DFT results

ilmenite cadmium metastannate, biaxially strained by +1.5% in the (11-20) plane by PET-MAD-S 1.6 (machine-learned potential) -> elastic strain energy 3.836 meV per atom, average in-plane normal stress (+ tensile, − compressive) 3.104 GPa
YLuO3 [P3m1], +3.6% biaxial strain in the (0001) plane, other dimensions held by GGA-PBE -> elastic strain energy 37.60 meV per atom, average in-plane normal stress (+ tensile, − compressive) 11.87 GPa
CsKH6SnO6 [R3], (0001)-plane biaxial strain: +3%, cell clamped out of plane by GGA-PBE -> elastic strain energy 2.179 meV per atom, average in-plane normal stress (+ tensile, − compressive) 1.278 GPa
GeBiSb3Te7 [P3m1], +1.5% biaxial strain in the (0001) plane, other dimensions held by rev-vdW-DF2 -> elastic strain energy 4.113 meV per atom, average in-plane normal stress (+ tensile, − compressive) 1.342 GPa
zinc silicon nitride (ZnSiN2) [R3m], (0001)-plane biaxial strain: -3%, cell clamped out of plane by optB88-vdW -> elastic strain energy 26.53 meV per atom, average in-plane normal stress (+ tensile, − compressive) -14.10 GPa
Zn2HgMgS4 [P3m1], biaxially strained by +2.4% in the (0001) plane by GGA-PBE -> elastic strain energy 7.870 meV per atom, average in-plane normal stress (+ tensile, − compressive) 2.373 GPa
ordered Ge1.5Si1.5N4 [R3], +1.5% strain along the [0001] axis, no transverse cell relaxation by MACE-MPA-0 (machine-learned potential) -> elastic strain energy 3.135 meV per atom, uniaxial stress (tension positive) 6.129 GPa
ordered In0.5Al0.5N [P3m1], (11-20)-plane biaxial strain: +2%, cell clamped out of plane by GGA-PBE -> elastic strain energy 11.72 meV per atom, average in-plane normal stress (+ tensile, − compressive) 6.718 GPa
ordered Sn0.3Si0.7 [R3m], biaxially strained by -0.8% in the (0001) plane by GFN1-xTB (tight binding) -> elastic strain energy 1.365 meV per atom, average in-plane normal stress (+ tensile, − compressive) -1.112 GPa
Zn3HgS3Te [Cm], uniaxially strained by +0.75% along [001] by DFT-LDA (remark: doubtful: it includes the strain energy of another functional's geometry) -> elastic strain energy 0.834 meV per atom
RuCu2Al6 [I4/mmm], +3% biaxial strain in the (001) plane by GGA-PBEsol (remark: doubtful) -> elastic strain energy 14.10 meV per atom
w-boron nitride, uniaxially strained by +2% along [1-100] by GGA-PBE -> elastic strain energy 6.441 meV per atom, uniaxial stress (tension positive) 17.20 GPa